Computed values

When orthorhombic BeSiN2 (space group Pna21) is calculated with r2SCAN, the wavenumber of the most intense infrared band in the 770–1250 cm⁻¹ region is 783 cm⁻¹, the fraction of the full-spectrum IR intensity in the strongest line between 770 and 1250 cm⁻¹ is 16 %, the integrated molar absorption coefficient of the strongest IR line from 770 to 1250 cm⁻¹ is 727 km/mol per formula unit and the volume-normalized sum of IR mode intensities from 770 to 1250 cm⁻¹ is 65.24 km/mol per Å³.

When sinhalite (AlMgBO₄) is calculated with r2SCAN (remark: with a line 81% as strong at 1087 cm⁻¹), the wavenumber of the most intense infrared band in the 770–1250 cm⁻¹ region is 922 cm⁻¹.

When Li₂Si₃B₂O₁₀ (space group P3₁21, #152) is calculated with r2SCAN, the wavenumber of the most intense infrared band in the 770–1250 cm⁻¹ region is 979 cm⁻¹, the fraction of the full-spectrum IR intensity in the strongest line between 770 and 1250 cm⁻¹ is 22 %, the integrated molar absorption coefficient of the strongest IR line from 770 to 1250 cm⁻¹ is 3304 km/mol per formula unit and the volume-normalized sum of IR mode intensities from 770 to 1250 cm⁻¹ is 64.26 km/mol per Å³.

We ran r2SCAN on LS2 (space group Ccc2, #37) (remark: with a line 95% as strong at 1016 cm⁻¹) and found that its wavenumber of the most intense infrared band in the 770–1250 cm⁻¹ region is 934 cm⁻¹.